Relaxed structures from a DFT study of randomly placed Cu atoms on Rh sites in Rh (Fm-3m); 5.8 per 100 lattice sites

They can include metastable forms, forms that only their symmetry keeps from distorting, and reference structures, such as a clean host or a free molecule. Many lattices were held, and may come from another functional. Learned potentials proposed many of the starting structures, and made any amorphous part.

A periodic cell (12 Cu and 196 Rh atoms), relaxed in PBEsol with the lattice free:
208
Lattice="3.7705 -9.4131 9.4168 3.7653 -7.533 -11.3006 13.1882 5.6484 0.004" pbc="T T T"
Rh 3.766 -7.533 -11.297
Rh 5.652 -7.537 -9.421
Rh 7.526 -5.636 -9.404
Rh 11.301 -5.649 -9.414
Rh 9.427 -3.778 -9.418
Rh 13.186 -3.762 -9.408
Rh 16.944 -3.766 -9.409
Rh 15.066 -1.874 -9.413
Rh 5.663 -9.418 -7.53
Rh 9.424 -9.419 -7.527
Rh 3.766 -7.528 -7.528
Rh 7.547 -7.523 -7.524
Rh 11.292 -7.537 -7.532
Rh 5.664 -5.651 -7.527
Rh 16.95 -5.658 -7.527
Rh 9.411 -5.641 -7.523
Rh 13.176 -5.647 -7.529
Rh 11.291 -3.771 -7.535
Rh 15.078 -3.758 -7.526
Cu 7.556 -3.729 -7.549
Rh 13.166 -1.88 -7.53
Rh 15.065 0.001 -7.527
Rh 11.298 -9.41 -5.652
Rh 5.651 -7.543 -5.66
Rh 13.185 -7.539 -5.656
Rh 7.532 -5.646 -5.652
Rh 5.663 -3.774 -5.659
Rh 9.412 -3.768 -5.651
Rh 11.291 -1.88 -5.656
Rh 5.659 -11.298 -5.646
Rh 9.428 -11.294 -5.649
Rh 7.542 -9.407 -5.641
Cu 9.422 -7.531 -5.646
Rh 16.961 -7.53 -5.646
Rh 3.77 -5.653 -5.649
Rh 11.297 -5.657 -5.641
Rh 15.072 -5.641 -5.634
Rh 13.18 -3.77 -5.65
Rh 16.962 -3.768 -5.644
Rh 7.534 -1.88 -5.648
Rh 15.064 -1.89 -5.641
Rh 13.186 -0.001 -5.645
Rh 15.07 1.877 -5.644
Rh 9.426 -13.182 -3.765
Rh 7.544 -11.292 -3.765
Rh 11.306 -11.296 -3.76
Rh 15.067 -11.295 -3.756
Cu 5.65 -9.412 -3.768
Rh 9.418 -9.41 -3.771
Rh 13.196 -9.419 -3.762
Rh 16.957 -9.418 -3.763
Rh 3.766 -7.53 -3.767
Rh 7.532 -7.536 -3.779
Rh 11.303 -7.546 -3.768
Rh 15.071 -7.539 -3.756
Rh 18.844 -7.53 -3.755
Rh 5.642 -5.656 -3.77
Rh 13.189 -5.653 -3.759
Rh 9.418 -5.645 -3.775
Rh 16.961 -5.647 -3.758
Rh 3.766 -3.776 -3.774
Rh 7.53 -3.769 -3.775
Rh 11.295 -3.765 -3.775
Rh 15.078 -3.758 -3.755
Rh 5.65 -1.887 -3.766
Rh 9.416 -1.884 -3.775
Rh 13.185 -1.878 -3.765
Rh 7.528 -0.013 -3.764
Rh 11.304 0.008 -3.766
Cu 15.072 -0.003 -3.758
Rh 13.193 1.882 -3.762
Rh 9.415 -15.057 -1.878
Rh 7.538 -13.179 -1.878
Rh 11.305 -13.175 -1.868
Rh 15.074 -13.178 -1.879
Rh 5.657 -11.293 -1.892
Rh 9.422 -11.297 -1.884
Rh 13.197 -11.299 -1.875
Cu 16.955 -11.303 -1.877
Rh 7.539 -9.403 -1.888
Rh 11.306 -9.424 -1.882
Rh 15.079 -9.42 -1.869
Rh 18.832 -9.419 -1.88
Rh 5.647 -7.532 -1.89
Rh 9.418 -7.527 -1.894
Rh 13.187 -7.543 -1.881
Rh 16.954 -7.536 -1.878
Rh 3.77 -5.65 -1.883
Rh 11.309 -5.664 -1.889
Rh 15.075 -5.652 -1.879
Rh 7.532 -5.644 -1.884
Rh 1.896 -3.763 -1.884
Rh 5.651 -3.767 -1.883
Rh 9.417 -3.77 -1.888
Rh 13.171 -3.766 -1.885
Rh 16.958 -3.765 -1.882
Rh 3.784 -1.88 -1.88
Cu 7.536 -1.888 -1.882
Rh 11.3 -1.878 -1.887
Rh 15.068 -1.878 -1.886
Rh 5.652 0.008 -1.878
Rh 9.419 -0.004 -1.879
Rh 13.184 0.004 -1.881
Rh 11.305 1.884 -1.879
Rh 13.181 3.757 -1.882
Rh 7.54 -15.059 0.003
Rh 9.428 -13.174 0.01
Rh 7.548 -11.292 -0.005
Cu 11.329 -11.31 0.033
Rh 15.062 -11.291 0.005
Rh 5.647 -9.423 -0.005
Rh 9.427 -9.417 -0.004
Rh 13.198 -9.418 0.018
Rh 16.944 -9.417 -0.003
Rh 3.768 -7.531 -0.011
Rh 7.536 -7.536 -0.004
Rh 11.315 -7.548 0.002
Cu 15.068 -7.534 -0.001
Rh 18.837 -7.53 0.001
Rh 13.191 -5.659 -0.004
Rh 16.952 -5.651 -0.005
Rh 5.648 -5.65 0.004
Rh 9.429 -5.644 0
Rh 3.768 -3.771 0.001
Rh 7.537 -3.765 0.009
Rh 11.308 -3.767 0.005
Rh 15.066 -3.76 0.001
Rh 1.884 -1.893 -0.003
Rh 5.651 -1.889 0.001
Rh 9.427 -1.897 -0.003
Rh 13.188 -1.878 -0.002
Rh 3.777 0.014 0.004
Rh 7.534 -0.016 0.004
Rh 11.307 0.002 0.007
Cu 15.07 0.003 -0.005
Rh 5.654 1.892 0.001
Rh 9.422 1.888 0.009
Rh 13.189 1.884 0.004
Rh 11.305 3.767 0.002
Rh 7.546 -13.181 1.883
Rh 5.655 -11.304 1.89
Rh 9.426 -11.298 1.888
Cu 13.157 -11.314 1.873
Rh 7.544 -9.417 1.885
Rh 11.3 -9.422 1.881
Rh 15.062 -9.417 1.883
Rh 5.66 -7.539 1.885
Rh 9.423 -7.532 1.883
Rh 13.192 -7.542 1.882
Rh 16.948 -7.535 1.881
Rh 3.769 -5.65 1.877
Rh 11.304 -5.656 1.891
Rh 7.537 -5.649 1.877
Rh 15.071 -5.646 1.878
Rh 1.886 -3.765 1.884
Rh 5.654 -3.768 1.882
Rh 9.418 -3.766 1.895
Rh 13.19 -3.766 1.882
Rh 16.961 -3.764 1.883
Rh 3.772 -1.882 1.885
Rh 7.53 -1.89 1.887
Rh 11.301 -1.883 1.888
Rh 15.07 -1.874 1.886
Rh 5.651 0.009 1.888
Rh 9.421 0.002 1.879
Rh 13.189 0.001 1.884
Rh 11.305 1.891 1.894
Rh 7.553 -11.305 3.767
Rh 5.644 -9.42 3.776
Rh 9.422 -9.409 3.771
Rh 13.189 -9.406 3.776
Rh 3.774 -7.526 3.761
Rh 7.534 -7.518 3.762
Rh 11.305 -7.533 3.767
Rh 15.07 -7.532 3.76
Rh 16.955 -5.657 3.759
Rh 5.656 -5.642 3.762
Rh 9.418 -5.646 3.772
Rh 13.184 -5.644 3.766
Rh 3.781 -3.767 3.769
Cu 7.556 -3.765 3.784
Rh 11.296 -3.763 3.771
Rh 15.077 -3.761 3.767
Rh 9.411 -1.874 3.765
Rh 13.175 -1.883 3.767
Rh 11.3 0.003 3.769
Rh 15.077 0.001 3.763
Rh 5.666 -11.307 5.649
Rh 5.655 -7.527 5.648
Rh 9.425 -7.517 5.648
Rh 7.535 -5.646 5.646
Rh 15.076 -5.644 5.648
Cu 9.397 -3.758 5.636
Rh 7.54 -9.403 5.656
Rh 13.185 -7.526 5.653
Rh 3.768 -5.648 5.654
Rh 11.298 -5.64 5.657
Rh 13.177 -3.768 5.664
Rh 16.961 -3.764 5.659
Rh 11.298 -1.883 5.656
Rh 15.07 -1.888 5.65
Rh 5.653 -9.418 7.534
Rh 3.769 -7.53 7.536
Rh 7.531 -7.516 7.537
Rh 11.309 -7.546 7.537
Rh 13.183 -5.652 7.539
Rh 9.426 -5.644 7.533
Rh 15.07 -3.764 7.541

A periodic cell (12 Cu and 196 Rh atoms), relaxed in PBEsol with the lattice free:
208
Lattice="3.7675 -7.5328 -11.3006 -11.2981 3.7664 -7.532 7.5335 11.3 -3.7679" pbc="T T T"
Rh -1.889 3.76 -20.709
Rh -0.01 5.65 -20.721
Rh -5.648 -1.886 -18.831
Rh -3.772 0.018 -18.85
Rh -1.887 1.885 -18.831
Cu -3.753 3.771 -18.816
Rh -0.007 3.773 -18.835
Rh -1.884 5.656 -18.844
Rh 1.878 5.656 -18.848
Rh 0 7.535 -18.833
Rh -5.646 -3.767 -16.955
Rh -7.526 -1.877 -16.954
Rh -3.769 -1.883 -16.954
Rh -5.652 0.016 -16.971
Rh -3.768 1.883 -16.96
Cu -1.901 3.769 -16.972
Rh 1.88 3.762 -16.954
Rh -3.762 5.656 -16.952
Rh -0.008 5.651 -16.954
Rh 1.886 7.523 -16.952
Rh -1.879 0.01 -16.949
Rh 1.894 0.005 -16.943
Rh 0 1.889 -16.948
Rh 3.78 1.882 -16.947
Rh 5.649 3.778 -16.949
Rh 3.77 5.641 -16.945
Rh -1.879 7.526 -16.948
Cu -0.001 9.42 -16.949
Rh -3.759 -3.77 -15.067
Cu 0.006 -3.765 -15.063
Rh -5.659 -1.892 -15.066
Rh -1.888 -1.888 -15.071
Rh 1.886 -1.882 -15.066
Rh -7.534 0.005 -15.069
Rh -3.769 -0.005 -15.077
Rh -0.003 -0.004 -15.073
Rh 3.775 0 -15.056
Rh -5.642 1.871 -15.07
Rh -1.885 1.886 -15.067
Rh 1.888 1.884 -15.065
Cu 5.671 1.882 -15.092
Rh -3.77 3.767 -15.082
Rh -0.003 3.766 -15.071
Rh 3.774 3.762 -15.062
Rh 7.542 3.765 -15.077
Rh -1.881 5.647 -15.068
Rh 1.882 5.648 -15.069
Rh 5.663 5.65 -15.062
Rh -3.772 7.523 -15.065
Rh 0.005 7.529 -15.07
Rh 3.77 7.535 -15.07
Rh -1.881 9.418 -15.069
Rh 1.883 9.419 -15.071
Rh 0.014 -5.66 -13.178
Rh -1.88 -3.77 -13.187
Rh 1.891 -3.772 -13.194
Rh -3.787 -1.877 -13.189
Rh 0.008 -1.892 -13.188
Rh 3.777 -1.884 -13.179
Rh 7.519 -1.871 -13.184
Rh -9.409 0.002 -13.178
Rh -5.657 -0.001 -13.181
Rh -1.877 -0.007 -13.188
Rh 1.894 -0.006 -13.182
Rh 5.648 0.011 -13.191
Rh -7.534 1.875 -13.173
Rh -3.773 1.878 -13.183
Rh 0.011 1.877 -13.187
Rh 3.782 1.873 -13.187
Rh 7.523 1.874 -13.206
Rh -5.656 3.766 -13.184
Rh -1.901 3.766 -13.2
Rh 1.885 3.762 -13.188
Rh 5.648 3.756 -13.19
Rh 9.418 3.769 -13.187
Rh 3.768 5.647 -13.185
Rh 7.54 5.647 -13.192
Rh -3.772 5.652 -13.181
Rh 0.004 5.652 -13.19
Rh -5.653 7.54 -13.18
Rh -1.885 7.534 -13.188
Rh 1.89 7.534 -13.191
Rh 5.645 7.544 -13.184
Rh -3.778 9.414 -13.19
Rh 0.004 9.424 -13.192
Rh -1.888 11.307 -13.185
Rh 3.763 -7.526 -11.304
Rh 1.894 -5.646 -11.298
Rh 0.006 -3.759 -11.309
Rh 3.765 -3.761 -11.305
Rh -1.886 -1.877 -11.312
Rh 1.9 -1.88 -11.309
Rh 5.655 -1.876 -11.326
Rh -7.534 0.002 -11.294
Rh -3.763 -0.001 -11.296
Rh 0.008 -0.003 -11.303
Cu 3.776 0.001 -11.292
Rh -9.412 1.899 -11.297
Rh -5.651 1.878 -11.292
Rh -1.885 1.887 -11.304
Rh 1.895 1.882 -11.302
Rh 5.652 1.879 -11.311
Rh 7.531 3.743 -11.312
Rh -7.534 3.76 -11.302
Rh -3.771 3.768 -11.299
Rh 0.002 3.769 -11.311
Rh 3.766 3.761 -11.302
Rh -1.871 5.642 -11.299
Rh 1.895 5.638 -11.294
Rh 5.659 5.643 -11.311
Rh 9.406 5.64 -11.294
Rh -5.652 5.655 -11.29
Rh -3.771 7.539 -11.295
Rh 0.001 7.533 -11.303
Rh 3.768 7.532 -11.296
Rh 7.542 7.539 -11.31
Rh -5.649 9.425 -11.303
Rh -1.878 9.418 -11.309
Rh 1.885 9.416 -11.301
Rh -3.768 11.306 -11.289
Rh 0 11.302 -11.298
Rh -1.881 13.189 -11.305
Rh 1.884 -3.759 -9.41
Rh -3.77 -1.875 -9.412
Rh 0.006 -1.884 -9.422
Rh 3.772 -1.883 -9.422
Rh -5.651 0.003 -9.414
Rh -1.876 0.004 -9.413
Rh 1.888 0 -9.411
Rh 5.662 0 -9.419
Cu -7.533 1.882 -9.416
Rh -3.779 1.889 -9.416
Rh 0.011 1.881 -9.429
Rh 3.77 1.885 -9.417
Rh -9.416 3.769 -9.416
Rh -5.658 3.765 -9.411
Rh -1.882 3.764 -9.413
Rh 1.878 3.768 -9.398
Rh 5.655 3.757 -9.419
Rh -7.544 5.647 -9.424
Rh -3.77 5.645 -9.415
Rh 7.54 5.648 -9.412
Rh 0.006 5.653 -9.415
Rh 3.782 5.651 -9.403
Rh -5.657 7.535 -9.416
Rh -1.888 7.525 -9.416
Rh 1.884 7.532 -9.413
Rh 5.657 7.529 -9.422
Rh -3.765 9.411 -9.405
Rh 0.008 9.416 -9.414
Rh 3.771 9.417 -9.403
Rh -1.884 11.297 -9.42
Rh 1.885 11.297 -9.415
Rh 0.004 13.181 -9.426
Rh -1.878 -1.882 -7.532
Rh 1.878 -1.88 -7.525
Rh -3.761 -0.004 -7.518
Rh 0.006 0.005 -7.534
Rh 3.773 -0.009 -7.549
Rh -5.645 1.878 -7.525
Rh -1.881 1.883 -7.534
Rh 1.884 1.882 -7.529
Rh 5.642 1.878 -7.537
Rh -7.53 3.769 -7.54
Rh -3.769 3.762 -7.517
Rh -0.001 3.763 -7.532
Rh 3.77 3.759 -7.53
Rh -5.663 5.657 -7.521
Rh -1.887 5.656 -7.53
Rh 1.891 5.656 -7.522
Rh 5.646 5.656 -7.529
Rh -3.769 7.534 -7.528
Rh 0.003 7.532 -7.534
Rh 3.773 7.537 -7.533
Rh 7.533 7.539 -7.536
Rh -1.88 9.422 -7.535
Rh 1.891 9.408 -7.511
Rh 5.649 9.415 -7.527
Rh 0.004 11.303 -7.532
Rh 3.775 11.3 -7.531
Rh -1.853 0.004 -5.651
Cu 1.893 0.003 -5.653
Cu 3.767 5.649 -5.651
Rh 7.532 9.423 -5.657
Rh 5.66 11.305 -5.658
Rh 0.007 -1.882 -5.64
Rh -3.762 1.882 -5.641
Rh 0.006 1.889 -5.634
Rh 3.764 1.89 -5.635
Rh -5.647 3.765 -5.643
Rh -1.872 3.771 -5.645
Rh 1.883 3.761 -5.641
Rh -3.762 5.643 -5.646
Rh 0.007 5.66 -5.646
Rh 1.894 7.525 -5.636
Rh 5.645 7.538 -5.645
Cu 3.753 9.416 -5.631
Rh 0.003 0.015 -3.761
Rh -5.643 1.88 -3.764
Rh -1.887 1.884 -3.759
Rh 1.878 1.877 -3.771
Rh -0.002 3.77 -3.764
Rh 3.757 3.781 -3.753
Rh 1.889 5.647 -3.762
Rh 3.761 7.522 -3.764
Rh 5.641 9.416 -3.768
Cu 0.019 1.901 -1.883
Cu 1.86 3.742 -1.889

A periodic cell (12 Cu and 196 Rh atoms), relaxed in PBEsol with the lattice free:
208
Lattice="0.0009 7.5325 11.3017 0.0014 -11.2998 7.535 15.0693 -0.0008 0.0017" pbc="T T T"
Rh 11.302 0.004 0.006
Rh 3.764 -1.883 1.89
Rh 7.544 -1.885 1.893
Cu 11.307 -1.881 1.884
Rh 15.053 -1.873 1.884
Rh 1.878 0.006 1.884
Rh 5.652 0.012 1.879
Rh 9.428 0.013 1.888
Rh 13.179 0.006 1.885
Rh 1.883 -5.64 3.778
Rh 5.644 -5.65 3.783
Rh 9.428 -5.647 3.784
Rh 13.186 -5.644 3.773
Rh 0 -3.764 3.771
Rh 3.764 -3.772 3.776
Rh 7.533 -3.775 3.774
Rh 11.307 -3.766 3.76
Rh 1.875 -1.882 3.766
Rh 5.639 -1.88 3.76
Rh 9.431 -1.883 3.766
Rh 13.191 -1.882 3.77
Rh 3.765 0.005 3.774
Rh 7.532 0.005 3.77
Rh 11.314 0.005 3.774
Rh 15.063 0.011 3.785
Rh 1.876 1.88 3.771
Rh 5.655 1.883 3.765
Rh 9.422 1.884 3.767
Rh 13.188 1.883 3.773
Rh 1.877 -7.532 5.649
Rh 7.536 -1.876 5.639
Rh 11.314 -1.893 5.645
Rh 3.758 1.887 5.648
Rh 7.537 1.883 5.649
Rh 5.65 3.76 5.648
Rh 9.416 3.755 5.639
Rh 13.193 3.758 5.648
Rh 5.645 -7.529 5.651
Rh 9.433 -7.533 5.667
Rh 13.189 -7.534 5.658
Rh 3.761 -5.652 5.66
Rh 7.53 -5.658 5.658
Rh 0.007 -5.64 5.662
Rh 11.31 -5.639 5.66
Rh 1.884 -3.755 5.666
Rh 5.643 -3.766 5.655
Rh 9.416 -3.763 5.654
Rh 13.194 -3.764 5.652
Cu 0.001 -1.886 5.654
Rh 3.756 -1.883 5.652
Rh 1.876 -0.005 5.665
Rh 5.649 0 5.654
Rh 9.425 0.001 5.658
Rh 13.185 -0.004 5.662
Rh 0.002 1.885 5.652
Rh 11.308 1.879 5.654
Rh 0.003 -11.295 7.536
Rh 3.769 -11.289 7.533
Rh 7.535 -11.287 7.533
Rh 1.89 -9.411 7.535
Rh 5.654 -9.408 7.532
Rh 9.416 -9.417 7.533
Rh 13.191 -9.411 7.535
Cu 3.773 -7.527 7.539
Rh 11.298 -7.529 7.538
Rh 5.656 -5.654 7.532
Rh 13.195 -5.652 7.54
Rh 9.415 -5.645 7.538
Rh 0.012 -3.775 7.538
Cu 3.771 -3.778 7.533
Rh 7.524 -3.779 7.532
Rh 11.306 -3.769 7.54
Rh 1.887 -1.892 7.535
Rh 5.653 -1.887 7.523
Rh 9.414 -1.882 7.531
Rh 13.19 -1.901 7.533
Rh 0.009 -0.011 7.54
Rh 3.764 -0.006 7.536
Rh 7.533 -0.006 7.542
Rh 1.889 1.884 7.533
Rh 5.652 1.881 7.532
Rh 9.41 1.869 7.543
Rh 13.196 1.876 7.537
Rh 3.766 3.766 7.526
Rh 7.538 3.763 7.533
Rh 11.309 3.754 7.529
Rh 15.065 3.764 7.525
Rh 0.012 -7.532 7.555
Cu 7.548 -7.53 7.555
Rh 1.88 -5.65 7.551
Rh 11.305 0.006 7.554
Rh 3.765 -9.415 9.42
Rh 7.542 -9.42 9.417
Rh 11.306 -9.42 9.42
Rh 15.067 -9.418 9.425
Rh 1.892 -7.533 9.412
Rh 5.663 -7.535 9.42
Cu 9.403 -7.53 9.4
Rh 13.173 -7.535 9.418
Cu 15.068 -5.669 9.444
Rh 3.768 -5.646 9.418
Rh 7.526 -5.642 9.42
Rh 11.317 -5.643 9.422
Rh 1.884 -3.773 9.406
Rh 5.65 -3.769 9.409
Rh 9.419 -3.77 9.421
Rh 13.195 -3.77 9.422
Rh 3.76 -1.895 9.401
Rh 7.539 -1.88 9.414
Rh 11.312 -1.895 9.412
Rh 15.066 -1.895 9.409
Cu 1.88 -0.003 9.42
Rh 5.643 -0.004 9.417
Cu 9.448 -0.003 9.441
Rh 13.185 -0.004 9.418
Rh 3.763 1.879 9.415
Rh 7.538 1.879 9.417
Rh 11.31 1.891 9.427
Rh 15.068 1.887 9.419
Rh 1.882 3.76 9.416
Rh 5.645 3.761 9.412
Rh 9.427 3.758 9.411
Rh 13.189 3.763 9.422
Cu -0.001 5.645 9.423
Rh 3.763 5.641 9.42
Rh 7.534 5.641 9.42
Rh 11.316 5.645 9.423
Cu 0.004 -7.515 11.275
Rh 3.763 -7.528 11.286
Rh 7.534 -7.53 11.288
Rh 11.311 -7.537 11.298
Rh 1.881 -5.651 11.302
Rh 9.432 -5.662 11.311
Rh 13.184 -5.66 11.307
Rh 5.652 -5.646 11.306
Rh 0.002 -3.771 11.299
Rh 3.762 -3.768 11.289
Rh 7.537 -3.768 11.296
Rh 11.308 -3.761 11.304
Rh 1.88 -1.882 11.295
Rh 5.642 -1.887 11.295
Rh 9.431 -1.889 11.294
Rh 13.185 -1.877 11.307
Rh 3.768 -0.003 11.294
Rh 7.544 -0.003 11.296
Cu 11.284 0.001 11.287
Rh 15.06 -0.003 11.309
Rh 1.884 1.878 11.299
Rh 5.654 1.884 11.3
Rh 9.42 1.886 11.303
Rh 13.182 1.878 11.311
Rh 3.766 3.762 11.303
Rh 7.541 3.763 11.3
Rh 11.306 3.76 11.307
Rh 15.063 3.753 11.295
Rh 1.88 5.647 11.304
Rh 5.652 5.645 11.312
Rh 9.417 5.653 11.305
Rh 13.186 5.659 11.306
Rh 1.886 -7.538 13.177
Rh 0.003 -5.654 13.186
Rh 11.313 -5.655 13.191
Rh 3.762 -5.64 13.189
Rh 7.535 -5.647 13.191
Rh 1.882 -3.764 13.183
Rh 5.654 -3.761 13.183
Rh 9.419 -3.762 13.174
Rh 13.191 -3.768 13.176
Rh 3.766 -1.886 13.181
Rh 7.539 -1.89 13.177
Rh 11.307 -1.881 13.182
Rh 15.066 -1.891 13.186
Rh 1.885 0.005 13.186
Rh 5.661 0.001 13.181
Rh 9.414 0.001 13.185
Rh 13.179 0 13.194
Rh 3.765 1.88 13.178
Rh 7.543 1.883 13.186
Rh 11.305 1.891 13.187
Rh 15.065 1.887 13.186
Rh 1.881 3.766 13.182
Rh 5.652 3.758 13.186
Rh 9.42 3.763 13.189
Rh 13.192 3.766 13.188
Rh 1.883 -5.648 15.063
Rh 5.651 -5.648 15.069
Rh 9.427 -5.641 15.062
Rh 13.194 -5.645 15.069
Rh 0.002 -3.768 15.072
Rh 3.768 -3.765 15.076
Rh 7.535 -3.763 15.075
Rh 11.31 -3.764 15.069
Rh 1.886 -1.885 15.069
Rh 5.653 -1.885 15.074
Rh 9.419 -1.887 15.065
Rh 13.187 -1.887 15.068
Rh 3.776 0.002 15.071
Rh 7.53 0 15.077
Rh 11.303 -0.005 15.065
Rh 15.067 0.001 15.071
Rh 1.883 -3.771 16.955
Rh 5.651 -3.764 16.958
Rh 9.422 -3.767 16.96
Rh 13.189 -3.769 16.959
Rh 0.004 -1.899 16.952
Rh 3.768 -1.879 16.955
Rh 7.533 -1.875 16.96
Rh 11.306 -1.888 16.956
